Calculated properties

RPBE//r²SCAN+rVV10 predicts that the reaction H(surface) + HCl(g) → Cl(surface) + H2(g) on Ge(110) with top-site H termination (one H per top Ge atom) and 6.6 Cl per nm² substituted for H (surface unit cell of 1.36 nm²) (remark: r2SCAN+rVV10 missed its lab check on metals) has a ΔEr averaged over coverage from 0 to this value of -0.29 eV and an incremental reaction energy, averaged from 4.4 per nm² up to this coverage of -0.05 eV.
r²SCAN+rVV10 predicts that the reaction N(g) → N(surface) on originally adsorbate-free Si(100) with buckled dimer rows in p(2×2) order, with 6.8 N nm⁻² added by adsorption (surface unit cell of 1.18 nm²) (remark: this method missed its lab check on metals; a rebuilt layer, which a real surface needn't reach) has a ΔEr averaged over coverage from 0 to this value of -6.20 eV.
r²SCAN+rVV10 predicts that the reaction O(surface) + 2 HF(g) → 2 F(surface) + H2O(g) on clean TiO2-terminated tetragonal SrTiO3(001) surface after substitution of 7.4 O nm⁻² by 2 F each (surface unit cell of 1.21 nm²) (remark: not checked against measurements; a rebuilt layer, which a real surface needn't reach; the slab may be too thin) has a ΔEr averaged over coverage from 0 to this value of -2.21 eV and an incremental reaction energy, averaged from 5.0 per nm² up to this coverage of -1.74 eV.
RPBE//r²SCAN+rVV10 gives the reaction 1/2 S2(g) → S(surface) on S/Ir(100) with 6.8 S atoms nm⁻² adsorbed on the originally clean surface (surface unit cell of 1.18 nm²) (remark: r2SCAN+rVV10 missed its lab check) a ΔEr averaged over coverage from 0 to this value of -2.78 eV and an incremental reaction energy, averaged from 3.4 per nm² up to this coverage of -2.53 eV.
RPBE//r²SCAN+rVV10 gives the reaction 1/2 I2(g) → I(surface) on I/Rh(100) with 3.5 I atoms nm⁻² adsorbed on the originally clean surface (surface unit cell of 1.15 nm²) (remark: r2SCAN+rVV10 missed its lab check; r2SCAN+rVV10's magnetism here may be an artefact) a ΔEr averaged over coverage from 0 to this value of -1.96 eV and an incremental reaction energy, averaged from 0.9 per nm² up to this coverage of -1.94 eV.
rev-vdW-DF2//r²SCAN+rVV10 gives the reaction HCl(g) → HCl(surface, split or whole) on initially bare diamond(100), with symmetric dimers (2×1), after adsorbing 7.9 HCl per nm² (surface unit cell of 1.01 nm²) (remark: r2SCAN+rVV10 missed its lab check on metals; r2SCAN+rVV10's magnetism here may be an artefact) a ΔEr averaged over coverage from 0 to this value of -3.09 eV and an incremental reaction energy, averaged from 4.0 per nm² up to this coverage of -2.88 eV.